Calculated properties

formula & space group & theory & result \\
\hline
Ca11Fe2N10 & Cm & r²SCAN & shear modulus 30.4 GPa; Young's modulus 77.8 GPa; Poisson ratio 0.28; density 2.87 g/cm³; hydrostatic bulk modulus 57.2 GPa; universal anisotropy index 0.86 \\
Sc6Ru5Pd & Immm & r²SCAN & absorption of a small sphere in water (400 to 700 nm) 15 μm²/μm³; absorption of a small sphere in water (700 to 1350 nm) 8.7 μm²/μm³ \\